Calculated properties

compound & system & method & remark & electron affinity [eV] \\
\hline
S1 Se1 W1 & two-dimensional crystal, biaxial strain ε∥ = +1.5% & SCAN & doubtful & 4.52 \\